First-principles data

## Al3Os2 (I4/mmm, #139)
r2SCAN results
remark: not checked against measurements
area-normalized bulk ballistic conductance G_bal/A along [110] at 300 K: 0.558 ×10¹⁵ S/m²